Simulation summary

HSE06 run on Co2NiAl (P4/mmm) (remark: doubtful: the cell and its end members may not have kept one structure) finished: energy of mixing from Ni3Al and Co3Al in the Pm-3m structure = 41.26 meV/atom